First-principles data

crystal & symmetry & theory & largest atomic moment [μB] & magnetisation [T] & size of the spin polarisation at Fermi level [%] & lead of parallel spins over the best other order [meV per magnetic atom] \\
\hline
Fe₂CoRh & Fm-3m & r²SCAN & 3.28 & 2.15 & 58 & 189 \\